rev-vdW-DF2 gives MoCp(CO)2(NO) adsorbed on Mo(110) precovered with 6.8 O per nm² (1.75 nm² cell) (remark: an adsorbed state may be short-lived) a q_ads (Bader) of -2.59 e, a ΔΦ (after minus before adsorption) of -0.55 eV and a maximum harmonic vibrational wavenumber of the adsorbate of 3157 cm^-1.

rev-vdW-DF2 predicts that CH3 on the Al/Ni-terminated (110) facet of NiAl after preadsorption of 3.7 Cp rings per nm² (1.64 nm² cell) has a q_ads (Bader) of -0.69 e, a ΔΦ (after minus before adsorption) of 0.01 eV and a maximum harmonic vibrational wavenumber of the adsorbate of 3008 cm^-1.

rev-vdW-DF2 predicts that Si2H6* on Rh(111) bearing 2.5 pre-adsorbed N,N′-dimethylacetamidinate (Me-amd) ligands per nm² (1.57 nm² cell, Me-amd: N,N'-dimethylacetamidinate) (remark: it may split as it lands) has a q_ads (Bader) of 0.01 e, a ΔΦ (after minus before adsorption) of 0.04 eV and a maximum harmonic vibrational wavenumber of the adsorbate of 2168 cm^-1.

rev-vdW-DF2 gives CHCHCH adsorbed on Ir(100) a q_ads (Bader) of -0.35 e, an adsorbate-induced work function change, one adsorbate per 1.19 nm² of -0.54 eV and a maximum harmonic vibrational wavenumber of the adsorbate of 3030 cm^-1.

rev-vdW-DF2 gives Si2H6(ads) on Ru(0001) with an initial acetylacetonate coverage of 2.5 per nm² (1.59 nm² cell, acac: acetylacetonate) (remark: an adsorbate has partly split; an adsorbed state may be short-lived; it may split as it lands) a q_ads (Bader) of 0.37 e and a ΔΦ (after minus before adsorption) of -0.32 eV.